First-principles data

| crystal | symmetry | case | method | remark | result |
|---|---|---|---|---|---|
| trigonal Te | P3221 | -4.5% uniaxial strain along [1-100], other dimensions held | PBE+D3(BJ) | doubtful | strain energy per atom 13.45 meV/atom |
| WSn3S8 (tungsten tin sulfide) | R-3m, #166 | -1.6% biaxial strain in the (0001) plane | PET-OMAD-S (machine-learned potential) | - | strain energy per atom 2.502 meV/atom; mean biaxial stress (tension positive) -1.146 GPa |